Computed values

formula  symmetry  functional  remark  mean electron mass [electron masses]
Lu2Se4Sr  Fd-3m  SOGGA  -  0.45
Al3As2CuSe2  P-4m2  DFT-r2SCAN  doubtful  0.44
Al2Ga3InN6  P-4m2  DFT-r2SCAN  -  0.23
BaNa2S2  I4/mmm  rSCAN  doubtful  0.60
anti-K2NiF4-type OSb2Sr4  -  DFT-HSE06  -  0.23
CaCdSe5Zn3  Imm2  DFT-r2SCAN  -  0.15
Cd5SSe4  R3m  r²SCAN-L  -  0.09
BeSTe3Zn3  R3m  HISS  -  0.23
CuF2K  I-42d  mBJ  -  0.69
AlCuMg2Te4  I-42m  EV93  -  0.20
As8Ge4MgZn3  P1  r²SCAN+rVV10  -  0.06
CsF7LaLu  Amm2  DFT-r2SCAN  doubtful: two programs disagree under PBEsol  0.74
AlCdLuSe3Te  P1  DFT-PBEsol  -  0.21
Cs3S2Se2Ta  Fmm2  EV93  -  1.07
magnesium antimonate  C2/m  DFT-PBEsol  -  0.28
CaPbSr2Te4  P2/m  DFT (LDA)  doubtful  0.24
LiLuSTe  R-3m  DFT-r2SCAN  -  0.81
CdF6He2Sn  Fm-3m  DFT-HSE06  -  0.48
F7KLa2  Cmmm  MS-PBEl  -  0.80
Na2PbS2  P-3m1  DFT-r2SCAN  -  0.34
Rb5HBr3F  Cm  PBEsol+D3(BJ)  -  0.68
O3-sodium cobalt oxide  -  mBJ  -  1.78
As4CdGa2Ge  I-42m  DFT-HSE06  -  0.04
Br2CaHg  R-3m  r²SCAN+rVV10+SOC  -  0.50